Simulation summary

crystal & symmetry & case & method & remark & result \\
\hline
tetragonal PbTiO₃(001) thin film (space group P4mm) with rhodium (001) top and bottom electrodes shorted together & - & 16 cation planes thick, ending in TiO2 below and PbO above, fcc Rh strained to fit the film, abrupt single-domain model & LDA on r2SCAN+rVV10 geometries & not checked against measurements; carriers spilled into the film in r2SCAN+rVV10, so barriers and fields reflect a pinned band edge, not the interface; such voltages were far off in lab checks, mostly with the wrong sign & V_built-in (top-electrode minus bottom-electrode electron barrier, zero electric displacement) 0.66 V \\
near-interface V_O–F complex for SiO₂ on Si₀.₇₅Ge₀.₂₅(001) pseudomorphically strained to Si & - & 0.4 Å into the amorphous SiO2 from interface 1 & HSE06 & one site in one model; its depth differs with its charge; not checked against measurements & F passivation (binding) energy vs. interstitial F at 5.3 Å depth in amorphous SiO₂, EC − EF = 0 in Si₀.₇₅Ge₀.₂₅, positive if bound 0.31 eV \\
cubic RhAl intermetallic & Pm3̄m & Mo diffusing by the vacancy mechanism, on Al's site, paired with a vacancy of Al & r2SCAN & - & Bader charge on Mo at the saddle point 0.92 e; magnetic moment of Mo at the transition state 1.39 μ_B; transition-state relaxation volume 6.0 Å^3; nearest molybdenum-rhodium distance at the transition state 2.34 Å \\
H₃PO₄-mediated Si–N bond cleavage in the Si(NHSiH₃)(NH₂)₂-NH₂ cluster model of SiN_x in water & - & 3 further explicit waters, etchant at 1 mol/L, associative path & ωB97M-V/SMD//B3LYP-D4 & this method missed its lab check & Gibbs free energy of the second intermediate (adduct) relative to the separated reactants at 25 °C -16.3 kJ mol⁻¹ \\
protonolysis reaction SiHCl₂I(g) + HI(g) → SiHClI₂(g) + HCl(g) & - & - & ωB97M-V//ωB97X-D3(BJ) & - & Eckart tunneling coefficient of the highest-lying transition state at 100 °C 1.1; Eckart tunneling coefficient of the highest-lying transition state at 200 °C 1; Eckart tunneling coefficient of the highest-lying transition state at 300 °C 1; Eckart tunneling coefficient of the highest-lying transition state at 400 °C 1 \\
pristine Mo(110) & - & C atom (in C4H12N2Ti; bonded to 3 H and N; C-N 1.44 Å) of the adsorbed product of the step Ti(NMe2)3* → Ti(NMe2)2* + NMe2* (earlier: Ti(NMe2)4 dissociates at its bond to NMe2), coverage 0.89 per nm² & r2SCAN+rVV10 & the product may have lower forms & C–H bond length 1.10 Å; z coordinate relative to the highest non-hydrogen atom of the slab without adsorbate 3.7 Å \\
anatase (TiO₂) & - & Mg incorporated on the Ti sublattice, net spin 1 μB at charge +1 and 0 μB at charge 0 & DD-r2SCAN & the same atoms are lower as another defect; from an extrapolated curve; such values missed their lab check & E(q = +1, Req of q = 0) − E(q = +1, Req of q = +1) 1.30 eV; Huang–Rhys factor for lattice relaxation after the charge-state change 0 → +1, evaluated in charge state +1 30 \\
ligand-cation channel of electron-impact ionization of PtF(acac) vapor, giving rearranged acac⁺, neutral PtF and 2 e⁻ & - & acac: acetylacetonato & r2SCAN-D4//ωB97X-D3(BJ) & not checked against measurements & 0 K thermochemical threshold energy 12.60 eV \\
AlP (F-43m) at 6.25% Te occupancy of the P site (1.5×10²¹ Te atoms per cm³) & - & periodic array of neutral dopants, at the undoped r2SCAN lattice, no spin-orbit coupling & r2SCAN & the same calculation in HSE06 missed its lab check & Drude effective mass of the dopant-free host with as many conduction electrons, modelled with rigid bands 0.458 m_e; unscreened plasma energy of the undoped host in the rigid-band approximation at the same electron concentration 2.14 eV \\
hydroxylated monoclinic ZrO2(-111), with 4.5 bridging OH per nm² & - & Zr atom (in C9H17N2O3Zr; bonded to 2 N and 5 C, and to 2 O of the surface) of the adsorbed product of the step O-Zr(C5H5)(NMe2)2* + O3 → O-Zr(C5H5)(NMe2)(NMeCH2-OOOH)* (earlier: ZrCp(NMe2)3 binds at O-H and loses NMe2 as HNMe2), coverage 0.75 per nm² & HSE06 ΔSCF on r2SCAN+rVV10 geometries & its lab check passed, but had no case like this; its calibration, in a metal, may not carry over; the product may have lower forms; less sure for a transition metal in a compound & BE(Zr 3d5/2) relative to E_vac of the surface prior to adsorption (single-line experimental calibration) 185.68 eV \\
Zr substituted at the Ta position in non-crystalline TaB₂ & - & mean over sites & RPBE on r2SCAN geometries & not checked against measurements; a learned potential made the glass; sites were chosen for an easy hop of the host's atom & impurity–vacancy binding energy with a neighboring V_Ta (positive values mean attraction) 0.18 eV; migration barrier into a neighboring Ta vacancy 1.70 eV; excess activation energy of vacancy-mediated hopping over Ta's own (hop barrier difference less vacancy binding) -0.31 eV \\
reaction Ni(Me-amd)2* → Ni(CH3NC(CH3)NCH2)(Me-amd)* + H* on Al/Ni-terminated NiAl(110) precovered with 11.0 H per nm² & - & 1.64 nm² cell, Me-amd: N,N'-dimethylacetamidinate & rev-vdW-DF2 & this method missed its lab check on clean surfaces' barriers; the clean surface was searched harder than the layer & ΔETS relative to the clean surface (gas-phase reference for both) 0.80 eV \\
aqueous Si-Si cleavage reaction between HF and the SiF₃-SiH(SiH₃)₂ cluster model of silicon & - & 3 further explicit waters, etchant at 1 mol/L, associative path & ωB97M-V/SMD//B3LYP-D4 & this method missed its lab check & electronic energy of the pre-reaction complex with respect to the separated reactants -29.5 kJ mol⁻¹; electronic energy change from the isolated reactants to the first TS (silicon–fluorine bond formation and hydrogen transfer) -25.9 kJ mol⁻¹; relative electronic energy of the first intermediate (adduct, separated reactants = 0) -60.8 kJ mol⁻¹; electronic energy of the second transition state (Si–Si bond breaking) with respect to the isolated reactants 36.5 kJ mol⁻¹; electronic energy of the second intermediate (bond cleaved, new group on the central atom) relative to the separated reactants 30.7 kJ mol⁻¹; electronic energy of the post-reaction complex with respect to the separated reactants -151.4 kJ mol⁻¹ \\
reaction Ru(chd)(CO)3* → Ru(cyclo[CH2CHCHCHCHCH])(CO)3* + H* on Al-terminated RuAl(100) precovered with 1.2 chd per nm² & - & 1.61 nm² cell, chd: 1,3-cyclohexadiene & harmonic transition-state theory on r2SCAN+rVV10//rev-vdW-DF2 & the same calculation in rev-vdW-DF2 missed its lab check on clean surfaces' barriers; may be too fast, as any rise to the separated fragments isn't counted & log10 of the forward rate constant in s⁻¹ at 200 °C 0.4; log10 of the forward rate constant in s⁻¹ at 300 °C 2.8; log10 of the forward rate constant in s⁻¹ at 400 °C 4.4 \\
non-crystalline In-Ga oxide of metal composition In:Ga = 1:2 & - & O atom (bonded to 1 In and 2 Ga; to 2 In and 1 Ga without the defect; 1.89 Å from the defect) at an O vacancy holding one H (charge +1; as H on metal; the missing O was bonded to 3 Ga; nearest metals Ga at 1.9 Å, Ga at 1.9 Å, Ga at 2.6 Å, In at 3.2 Å and Ga at 3.3 Å) & LAK on r2SCAN geometries & such values missed their lab check; a learned potential made the glass & electric quadrupole coupling constant C_Q of the O-17 nucleus 5.28 MHz \\
hexagonal La₂O₃ & P3̄m1 & Al–vacancy defect pair (Al_La–V_O), charge +1, spin 1/2, on the O site with 6 La at a mean 2.73 Å, about Cs symmetry, nucleus: La with 6 O at 2.34 to 2.77 Å, 3.89 Å from the atom with the most spin, mean of 2 alike & r2SCAN on HSE06 geometries & - & spin density integrated over the atom's Voronoi cell 0.153 electrons \\
W(110) clean surface & - & reaction TiCl4 → TiCl3* + Cl* (dissociative adsorption), 1.13 nm² cell & r2SCAN+rVV10 & a more strongly bound state lies off this path & zero-point correction to E_ads before reaction 0.00 eV \\
amorphous InGaZnO_x (In/Ga/Zn molar ratio 1/1/4) & - & O atom (bonded to 2 In and 2 Zn; 3.41 Å from the defect) (the higher in coupling of 2 such) at an O vacancy (charge +2; the missing O was bonded to 1 In, 1 Ga and 2 Zn; nearest metals Zn at 2.6 Å, In at 2.6 Å, Ga at 2.7 Å, Zn at 2.8 Å and Ga at 3.2 Å) & HSE06 on r2SCAN geometries & such values missed their lab check; a learned potential made the glass & electric quadrupole coupling constant C_Q of the O-17 nucleus 3.73 MHz \\
N dopant at the O site of amorphous Ga-Zn-O with cation ratio Ga:Zn = 5:1 & - & - & HSE06 & a learned potential made the glass; not checked against measurements, and a related check on crystals missed; the sites that gave a value needn't be typical & SD over sites of the energy of incorporation from ½N₂ into an existing oxygen vacancy (charge +2 before, -1 after, Fermi level at the conduction band edge) 0.70 eV \\
bixbyite Y₂O₃ & - & Ge–N defect pair (Ge_Y–N_O), charge +3, spin 1/2, on the Y site with 6 O at a mean 2.28 Å, about C1 symmetry, nucleus: Ge with 4 O at 1.85 to 1.94 Å and 1 N at 1.90 Å, part of the defect, 1.9 Å from the atom with the most spin & r2SCAN on HSE06 geometries & the isotropic part lacks core polarization & ⁷³Ge Fermi contact hyperfine interaction 23.8 MHz; uniaxial part (A∥ − A_iso)/2 of the Ge-73 hyperfine tensor 0.57 MHz \\
interstitial hydrogen in amorphous indium tungsten oxide (In:W = 14:1) & - & Fermi level at the conduction band minimum, against ½H2 & r2SCAN & a learned potential made the glass; not checked against measurements; single trapped electrons weren't searched, and may be lower in hybrids & std. dev. of formation energy over sites, q = +1 0.22 eV; σ(E_form) over sites (q = -1, hydride only at q = -1) 0.27 eV \\
layered hexagonal phase of AlN containing zinc at 8.33% and titanium at 8.33% of the cation sites, constrained to stay flat & - & clamped to the wurtzite phase's (0001) plane at +1% biaxial strain, one quasi-random Al40Zn4Ti4N48 cell & r2SCAN+rVV10 & - & average effective coordination number of N 3.7; mean bond length at N sites 1.865 Å \\
amorphous In-Ga-Zn oxide (In:Ga:Zn = 2:3:1) & - & Ga atom (neighbours O at 1.82, 1.83, 1.83 and 1.89 Å; nearest metal Ga at 3.31 Å; 2.41 Å from the defect) at interstitial H (charge +1; as a hydroxyl; nearest metals Ga at 2.4 Å, Ga at 2.5 Å, Ga at 3.2 Å, Ga at 3.2 Å and In at 3.5 Å) & HSE06 ΔSCF on r2SCAN geometries & not checked against measurements; a learned potential made the glass; includes a lasting rearrangement of the glass; without the cell's charged background, about 0.2 eV higher per unit of positive charge & Ga 2p chemical shift in binding energy, referenced to the average of all Ga sites in the defect-free film 0.08 eV \\
TiO₂ (anatase, 16 f.u.) with Ti partially replaced by 1 Lu and 1 Ta & - & lowest arrangement found, stress-free, space group Pm, the ideal anatase cell's axes a ≤ b & LDA & not checked against measurements; includes local shifts around the defects & site-averaged Ti polar displacement δa 0.001 Å; average polar displacement of Ti along b 0.000 Å; mean Ti polar displacement along the c axis 0.002 Å; ionic polarisation using formal charges 0.5 μC/cm² \\
monoclinic HfO2(001) on amorphous SiO2 & - & O atom (bonded to 1 Si at 1.62 Å and 2 Hf at 2.08 to 2.52 Å; 2.8 Å from the defect's centre; 0.2 Å into the monoclinic HfO2 from the interface) at an O vacancy (charge -1; spin moment 1 μB; 0.6 Å into the amorphous SiO2 from the interface) in a stack & r2SCAN ΔSCF on HSE06 geometries & atoms' shifts narrowly missed their lab check; one small model of the interface; the mean of any spin-split line & O 1s CLS vs. the same atom with the defect absent -0.46 eV \\
freestanding (010)-oriented Hf₀.₅Zr₀.₅O₂ thin film 2 cation layers thick, cut from the ferroelectric orthorhombic Pca2_1 phase & - & polar axis c, Hf and Zr in alternate planes, bare & r2SCAN+rVV10 & not checked against measurements; it may have no barrier to the lower form; only metastable & ratio of mid-film to bulk polar displacement along the bulk polar direction 99 %; in-plane polar displacement of cations relative to anions at the film centre (magnitude) 0.285 Å; absolute value of the out-of-plane polar displacement u_OOP (cations relative to anions, slab centre) 0.000 Å \\
As dangling bond (back-bonded to two Ga and one Al) near the Al₂O₃/As-terminated GaAs(001) interface & - & 1.0 Å into the GaAs from interface 2, the lower As-terminated (001) face of GaAs against Al2O3, total charge 0, reaction: As• + NH3 → As-NH2 + H & HISS + transition-state theory with a kT/h prefactor & one path at one site in one model; the released atom ends up bonded, not free; not checked against measurements & log10 of the ZPE-corrected forward rate constant in s⁻¹ at 125 °C -3.2; log10 of the ZPE-corrected forward rate constant in s⁻¹ at 400 °C 3.6; log10 k_−1 (k_−1 in s⁻¹, reverse step, ZPE-corrected) at 125 °C -6.8; log10 k_−1 (k_−1 in s⁻¹, reverse step, ZPE-corrected) at 400 °C 1.5 \\
non-crystalline Ga-Zn oxide of metal composition Ga:Zn = 2:1 & - & Ga atom (bonded to 4 O; 3.83 Å from the defect) at interstitial H (charge -1; as H on metal; nearest metals Ga at 1.7 Å, Zn at 1.8 Å, Ga at 2.2 Å, Zn at 3.0 Å and Ga at 3.1 Å) & HSE06 on r2SCAN geometries & such values missed their lab check; a learned potential made the glass; usually not the lowest form at this charge; the sign means little, as η is near 1 & ⁷¹Ga quadrupole coupling C_Q (eQV_zz/h) 21.1 MHz \\
post-reaction adduct of the vapor-phase protonolysis Zr(N(CH₃)₂)4 + CH₃OH → Zr(N(CH₃)₂)3(CH₃O) + HN(CH₃)₂ & - & singlet & PBE0-D3(BJ)//ωB97X-D3(BJ) & not checked against measurements & enthalpy relative to the separated reactants at 298 K -126.2 kJ mol⁻¹ \\
α-Al2O3 & R-3c & Zn on Al's site next to a vacancy of Al, charge -2, spin 1, about C1 symmetry, nucleus: Al with 6 O at 1.80 to 2.06 Å, 1.87 Å from the atom with the most spin & r2SCAN on HSE06 geometries & the isotropic part lacks core polarization & isotropic component of the aluminum-27 hyperfine interaction -9.35 MHz; b(²⁷Al) = (A∥ − A_iso)/2 0.44 MHz \\
GaN(101̄0) (clean surface) & - & surface Ga atom (bonded to 3 N, and to Cl of the adsorbate; 0.1 Å below the adsorbate-free surface's top heavy atom; one of 2 alike) beside intact adsorbed TiCl4, coverage 1.01 per nm² & r2SCAN ΔSCF on r2SCAN+rVV10 geometries & its lab check passed, but had no case like this; partly dissociated, with a bond stretched by over 18%; its calibration, in a metal, may not carry over & BE(Ga 2p3/2) relative to E_vac of the surface prior to adsorption (single-line experimental calibration) 1122.53 eV \\
a (001) superlattice of anatase TiO2 and GeO2 & - & 5 and 1 cation planes in turn, stress-free, space group I-4m2, the ideal anatase cell's axes a ≤ b, single domain at 0 K and fixed strain & PBEsol & the same calculation in r2SCAN+rVV10 missed its lab check & out-of-plane dielectric constant between fields of ±1 MV/cm 20.7; polarization change ΔP⊥ under 1 MV/cm applied normal to the layers 1.75 μC/cm²; capacitive energy density with an electric field of 1 MV/cm across the layers 0.87 J/cm³ \\